## Er3Ir3Ga8 (Immm, #71)
r2SCAN results
interband ε2 (0.5 eV): 58
interband ε2 (0.75 eV): 33
interband ε2 (1 eV): 34
interband ε2 (1.25 eV): 26
interband ε2 (1.5 eV): 19
interband ε2 (2 eV): 20

## CaAg2Au4Al (R-3m)
r2SCAN results
interband ε2 (3 eV): 6.1
interband ε2 (5 eV): 4.2

## V2Ru3Pd3 (Pmmm, #47)
r2SCAN results
interband ε2 (3 eV): 22
interband ε2 (5 eV): 6.4

## BaPdAgGe2 (I-4m2, #119)
r2SCAN results
interband ε2 (3 eV): 8.5
interband ε2 (5 eV): 6.0